First-principles data

Q: What does r2SCAN with HSE06 band edges give for a C substitutional on O in Hf3 N2 O3 in Cmcm, #63 (direct coordinates 0 0.75 0.25, Wyckoff symbol 4c) (remark: further charges may be stable)?
A: The luminescence band width at 300 K for capture of an electron by the defect with charge +4 is 0.64 eV.